Simulation summary

We ran r²SCAN+rVV10 on the added Ru atom (originally bonded to 3 Ru) carrying 2 Cl on adatom-bearing Ru(0001) (1.57 nm² surface cell) (remark: its electronic state is in doubt) and found that its Bader partial charge on the ruthenium atom is 0.39 e, its Q_Bader(ligands, total) is -0.98 e, its displacement of the Ru atom away from the surface is 0.05 Å, its bond length from the Ru atom to its nearest bonded surface atom is 2.35 Å and its remaining back-bond count of the Ru atom to the surface is 4.